crystal & space group & functional & formation enthalpy [eV per atom] \\
\hline
Ti2NbIr2Ni & Pmma & DFT (PBE) & -0.61 \\